PBEsol gives Sb incorporated on the C sublattice in 4H-carborundum (space group P6_3mc) (4H polytype, hexagonal (h) C site, neutral, 1 unpaired electron) (remark: from a small supercell, whose images affect the defect strongly; sensitive to a small gap between the defect's levels) a Sb–Si stretching force constant for the 2 nearest Si neighbors of 17.1 eV/Å² and a Sb–Si stretching force constant for the 3rd to 4th nearest Si atoms of 15.8 eV/Å².